First-principles data

amorphous HfO₂ film surface with an areal OH density of 6.7/nm², bis(ethylcyclopentadienyl)ruthenium adsorbed on a full inhibitor layer of butanethiol (bound by BuSH + OH* → C4H9S* + H2O; 3.3 per nm²), 1.19 nm² cell by rev-vdW-DF2//r²SCAN+rVV10 (remark: not checked against measurements; one patch of a glass that a learned potential made) => adsorption energy of the intact molecule, negative when bound -0.70 eV
gas-phase reaction GeBr4 + NH3 → GeBr3(NH2) + HBr by ωB97M-V//PBE0-D3(BJ) (remark: not checked against measurements; the barrier from the reactants' complex may be much higher) => one-step barrier height in enthalpy at 298 K with respect to the free reactants 65.8 kJ mol⁻¹, one-step free-energy barrier at T = 298 K and p = 1 bar, measured from the isolated reactants 108 kJ mol⁻¹, one-step free-energy barrier at T = 500 K and p = 1 bar, measured from the isolated reactants 138 kJ mol⁻¹, one-step free-energy barrier at T = 700 K and p = 1 bar, measured from the isolated reactants 168 kJ mol⁻¹